r2SCAN+rVV10 predicts that a corundum-type In$_{2}$S$_{3}$(0001) slab has an ionization energy of 6.96 eV.

DFT-r2SCAN gives a Sc$_{3}$RhO$_{6}$(21-34) slab (R-3) an ionization energy of 4.45 eV.

r2SCAN+rVV10 gives the (001) surface of Na2CdSnS4 (I-42m) an ionization energy of 3.55 eV.

DFT-PBEsol gives a spinel ZnGa$_{2}$O$_{4}$(100) slab an ionization energy of 6.23 eV.

r2SCAN+rVV10 predicts that a CaIn$_{2}$Se$_{4}$(011) slab (Cccm) has an ionization energy of 6.37 eV.

In the lab, Mn2V2O7 (phase not stated) shows an ionisation energy of 5.5 eV (n-type film, UPS). r2SCAN+U gives a beta-Mn$_{2}$V$_{2}$O$_{7}$(110) slab (C2/m) an ionization energy of 6.20 eV.

r2SCAN+rVV10 gives the (0001) surface of CsPt2Te3 (R-3m) an ionization energy of 3.40 eV.

DFT-r2SCAN predicts that the (21-31) surface of La6MoO12 (R-3) has an ionization energy of 5.46 eV.

DFT-PBEsol predicts that a LiNbO3-type ZnSnO$_{3}$(11-20) slab (R3c) has an ionization energy of 7.01 eV.

r2SCAN+D4 predicts that the (0001) surface of Al2Se3 (R-3m) has an ionization energy of 6.52 eV.

r2SCAN+U predicts that a LuZnFeO$_{4}$(11-20) slab (R3m) has an ionization energy of 5.23 eV.

r2SCAN+rVV10 gives a ZnMn$_{3}$Te$_{4}$(100) slab (P-43m) an ionization energy of 5.80 eV.